compound, space group, system, functional, remark, result
BaScAuS3, P21/m, "(010) surface, 7.8 Å film", r2SCAN, -, CBM depth below vacuum 3.2 eV
monoclinic Al₅Cu₂AgCo₂, "Cm, monoclinic", -, HSE06, -, theoretical band gap 0.0 eV
tetragonal CdK₂SiTe₄ (100) surface, "I4̄2m, tetragonal", 8.5-Å-thick slab, LDA, doubtful: it includes the strain energy of another functional's geometry, specific surface energy 0.3 J m-2
Ti₂WHfO₈, -, "(100) film, t_film ≈ 10 Å, surface ∥ parent {100}_tet", r2SCAN, doubtful: the cell isn't fully relaxed, total magnetic moment per atom 0.2 μB per atom
orthorhombic HgP₂, "Pna2₁, orthorhombic", -, SevenNet-l3i5 (machine-learned potential), -, softest optical mode frequency at q = 0 (negative if unstable) 31.02 cm⁻¹
monoclinic PtPdSe₄, "P2₁/c, monoclinic", -, MACE-MPA-0 (machine-learned potential), -, V/N 20 Å³/atom
Ni2CuSb, Fm-3m, "neutral Cu vacancy, 32-atom cell, from the pure elements", HSE06, doubtful: it includes the strain energy of another functional's geometry, E_f 0.5 eV
trigonal In₃Pd₂, "P3̄m1, trigonal", "In-site Ca (11-fold site), site fraction 1/18", r2SCAN, -, unit cell dimension a 4.560 angstrom; lattice parameter c 5.618 angstrom; average bond length at the dopant site (11 nearest neighbors) 3.085 angstrom; per-atom volume change ΔV/V_0 1.302 %